{"formula": "ordered YPt₂In₀.₅Al₀.₅", "case": "(10-10) thin film, about 8 Å thick", "xc": "DFT-r2SCAN", "density of states within about 0.2 eV of the Fermi level [states/eV per atom]": 0.446}
{"formula": "HfV6Sn6", "sg": "P6/mmm", "case": "(10-11) surface, 12.4 Å film", "xc": "DFT-PBEsol", "density of states within about 0.2 eV of the Fermi level [states/eV per atom]": 0.717}
{"formula": "Ni2Cu", "sg": "C2/c", "case": "(001) surface, 8.1 Å film", "xc": "DFT-r2SCAN", "density of states within about 0.2 eV of the Fermi level [states/eV per atom]": 1.056, "spin polarisation near the Fermi level [%]": -69.14, "largest spin moment on one atom [μB]": 0.808}
{"formula": "CoAg3Cu2", "sg": "P3m1", "case": "(11-20) surface, 5.4 Å film", "xc": "DFT-r2SCAN", "density of states within about 0.2 eV of the Fermi level [states/eV per atom]": 0.377, "largest spin moment on one atom [μB]": 2.060}
{"formula": "Y6PdCu5", "sg": "Cmmm", "case": "(010) surface, 21.8 Å film", "xc": "HISS", "density of states within about 0.2 eV of the Fermi level [states/eV per atom]": 0.549}
{"formula": "LaCaS₂", "sg": "P4/mmm", "case": "(110) surface plane, 14.3 Å film", "xc": "DFT-HSE06", "density of states within about 0.2 eV of the Fermi level [states/eV per atom]": 0.282}
{"formula": "In3Se2S2", "sg": "C2/m", "case": "(110) surface, 11.1 Å film", "xc": "r2SCAN+rVV10", "density of states within about 0.2 eV of the Fermi level [states/eV per atom]": 0.242}
{"formula": "Tl₃Sr", "sg": "Pm-3m", "case": "(111) surface plane, 11.3 Å film", "xc": "DFT-r2SCAN", "remark": "doubtful: the cells may differ in a second way, such as a distortion that only some of them made, so their differences needn't come from the stated change", "density of states within about 0.2 eV of the Fermi level [states/eV per atom]": 0.771}
{"formula": "RhZr₂Mg", "sg": "P4mm", "xc": "WC", "density of states within about 0.2 eV of the Fermi level [states/eV per atom]": 0.498, "mean Fermi velocity [10⁵ m/s]": 3.808}
{"formula": "V₅Se₄", "sg": "I4/m", "case": "(101) surface plane, 12.3 Å film", "xc": "DFT-r2SCAN", "remark": "doubtful: the cells may differ in a second way, such as a distortion that only some of them made, so their differences needn't come from the stated change", "density of states within about 0.2 eV of the Fermi level [states/eV per atom]": 0.610}
{"formula": "V₂Ta₃C₅", "sg": "C2/m", "case": "(100) surface plane, 13.3 Å film", "xc": "r2SCAN+SOC", "density of states within about 0.2 eV of the Fermi level [states/eV per atom]": 0.339}
{"formula": "Cs2TaBr6", "sg": "Fm-3m", "case": "(110) surface, 3.8 Å film", "xc": "SOGGA", "density of states within about 0.2 eV of the Fermi level [states/eV per atom]": 1.607}
{"formula": "Ga₂HfY₂", "case": "(100) thin film, about 14 Å thick (on the ordered crystal's own axes), with In for the outermost Ga", "xc": "HSE03", "density of states within about 0.2 eV of the Fermi level [states/eV per atom]": 0.844}
{"formula": "Sn₂Al₂Ba", "sg": "P4/nmm", "case": "(100) surface plane, 5.1 Å film", "xc": "r2SCAN+SOC", "remark": "doubtful", "density of states within about 0.2 eV of the Fermi level [states/eV per atom]": 0.373}
{"formula": "BiSnPt₂", "sg": "P-6m2", "xc": "DFT-HSE06", "density of states within about 0.2 eV of the Fermi level [states/eV per atom]": 0.320, "mean Fermi velocity [10⁵ m/s]": 10.49}
{"formula": "Fe₅Si", "sg": "Cmmm", "xc": "DFT-HSE06", "density of states within about 0.2 eV of the Fermi level [states/eV per atom]": 0.332, "spin polarisation near the Fermi level [%]": -34.83, "largest spin moment on one atom [μB]": 2.903}
{"formula": "Mg3Y2Sc", "sg": "P4/mmm", "xc": "DFT-PBEsol", "density of states within about 0.2 eV of the Fermi level [states/eV per atom]": 1.272, "shear modulus (Hill average) [GPa]": 22.39, "Young's modulus (Hill average) [GPa]": 57.80, "elastic constant C11 [GPa]": 56.51, "elastic constant C12 [GPa]": 40.21, "elastic constant C13 [GPa]": 40.81}
{"formula": "AlCu₂Pd", "sg": "F-43m", "case": "(110) surface plane, 8.3 Å film", "xc": "TM", "remark": "doubtful", "density of states within about 0.2 eV of the Fermi level [states/eV per atom]": 0.301}
{"formula": "PtRb₄As₂", "sg": "R-3m", "case": "(11-20) surface plane, 5.8 Å film", "xc": "AM05", "density of states within about 0.2 eV of the Fermi level [states/eV per atom]": 1.132}
{"formula": "Mg6AuBi2", "sg": "P-62m", "case": "(10-10) surface, 19.8 Å film", "xc": "SCAN+rVV10", "density of states within about 0.2 eV of the Fermi level [states/eV per atom]": 0.179}
{"formula": "Pt₅TiMg₄", "sg": "P4/mmm", "case": "(110) surface plane, 8.3 Å film", "xc": "r2SCAN+SOC", "density of states within about 0.2 eV of the Fermi level [states/eV per atom]": 0.448}
{"formula": "TaZr₂S₆", "sg": "C2/m", "xc": "r2SCAN+D3(BJ)", "density of states within about 0.2 eV of the Fermi level [states/eV per atom]": 0.322}
{"formula": "Hf₈C₂N₃", "sg": "C2/m", "case": "(110) surface plane, 11.0 Å film", "xc": "r2SCAN+SOC", "density of states within about 0.2 eV of the Fermi level [states/eV per atom]": 0.598}
{"formula": "Nb₂TiGe₆", "sg": "C222", "case": "(001) surface plane, 20.3 Å film", "xc": "DFT-HSE06", "density of states within about 0.2 eV of the Fermi level [states/eV per atom]": 0.461}